Y2InGaO6 in R3 by MACE-MPA-0+D3(BJ) (machine-learned potential) => GH 59.70 GPa, Young's modulus (Voigt–Reuss–Hill average) 158.7 GPa, maximum phonon frequency at Γ (simulation cell) 597.6 1/cm, enthalpy of mixing ΔH_mix from the R32 end members YInO3 and YGaO3 -1.322 meV per atom, polycrystalline Poisson's ratio ν (Hill average) 0.329, vL (polycrystal) 6.331 km/s
Ba4ZrTiSn2O12 in I4/mmm by rigid-ion Morse (force field) => GH 91.87 GPa, Young's modulus (Voigt–Reuss–Hill average) 231.6 GPa, maximum phonon frequency at Γ (simulation cell) 825.8 1/cm, enthalpy of mixing ΔH_mix from the P4/mmm end members Ba2TiSnO6 and Ba2ZrSnO6 -4.483 meV per atom, polycrystalline Poisson's ratio ν (Hill average) 0.261, vL (polycrystal) 6.516 km/s
C2Ge2PbSn3 in R3m, #160 by PET-MAD-S 1.6 (machine-learned potential) => GH 15.81 GPa, Young's modulus (Voigt–Reuss–Hill average) 42.48 GPa, C11 99.99 GPa, C12 44.61 GPa, C13 22.53 GPa, C33 54.62 GPa
CsLaNF in R3m by GGA-PBE => GH 21.16 GPa, Young's modulus (Voigt–Reuss–Hill average) 55.46 GPa, C11 98.50 GPa, C12 41.54 GPa, C13 23.12 GPa
ordered PbS0.75Se0.25 in Pmmm, #47 by r²SCAN => GH 31.27 GPa, Young's modulus (Voigt–Reuss–Hill average) 79.10 GPa, polycrystalline Poisson's ratio ν (Hill average) 0.265, vL (polycrystal) 3.583 km/s, polycrystalline transverse sound velocity 2.027 km/s, ΘD (elastic) 222.7 K
AlRu3Si2W3 in P-62m, #189 by PET-OMat-S (machine-learned potential) => GH 91.33 GPa, Young's modulus (Voigt–Reuss–Hill average) 242.7 GPa, C11 385.1 GPa, C12 168.1 GPa, C13 185.7 GPa, C33 292.0 GPa
AsIn6P5 in C222, #21 by PET-OMat-S (machine-learned potential) => GH 30.41 GPa, Young's modulus (Voigt–Reuss–Hill average) 77.33 GPa
Al2As10Ga3In5 in Pm, #6 by PET-OMat-S (machine-learned potential) => GH 30.31 GPa, Young's modulus (Voigt–Reuss–Hill average) 76.72 GPa, maximum phonon frequency at Γ (simulation cell) 344.9 1/cm, enthalpy of mixing ΔH_mix from the Cm end members In4AlAs5 and Ga4AlAs5 8.418 meV per atom
Cd2MgZn7Te10 in Pm by SevenNet-l3i5 (machine-learned potential) => GH 16.72 GPa, Young's modulus (Voigt–Reuss–Hill average) 44.07 GPa, maximum phonon frequency at Γ (simulation cell) 253.1 1/cm, enthalpy of mixing ΔH_mix from the R3m end members CdZn4Te5 and CdMg4Te5 3.005 meV per atom
Ru2Fe2PdNi3 in P4mm by MACE-MPA-0 (machine-learned potential) => GH 91.88 GPa, Young's modulus (Voigt–Reuss–Hill average) 240.3 GPa, C11 323.4 GPa, C12 113.2 GPa, C13 175.5 GPa, C33 304.9 GPa
Hf2N2S in P63/mmc by PET-OMAD-S (machine-learned potential) => GH 75.96 GPa, Young's modulus (Voigt–Reuss–Hill average) 199.1 GPa, C11 295.1 GPa, C12 164.8 GPa, C13 99.55 GPa, C33 270.2 GPa
ordered Sc0.5In0.5N in P3m1, #156 by PET-MAD-S 1.6 (machine-learned potential) => GH 47.42 GPa, Young's modulus (Voigt–Reuss–Hill average) 127.1 GPa, C11 220.8 GPa, C12 115.8 GPa, C13 105.9 GPa, C33 139.7 GPa